{"compound": "Y4N2STe2", "space_group": "C2/m", "method": "r²SCAN", "cell volume per atom [A^3/atom]": 24.3}
{"compound": "monoclinic Au1 Ga1 Hg2 S1 Se3", "space_group": "Cm, monoclinic", "method": "PET-OMat-S (machine-learned potential)", "cell volume per atom [A^3/atom]": 27.1}